DFT-r2SCAN gives fluorine incorporated in place of oxygen in an amorphous In-Zn-O network (In-to-Zn ratio of 5 to 1) (at an O site originally bonded to Zn at 2.04 Å, In at 2.27 Å, In at 2.32 Å, In at 2.43 Å, In at 2.53 Å) (remark: a learned potential made the glass; not checked against measurements; one site in one model) a reaction energy of filling the O vacancy (negative if favourable) (from ½F2, charge +2 when empty and +1 when filled, Fermi level at the conduction band minimum) of -4.19 eV.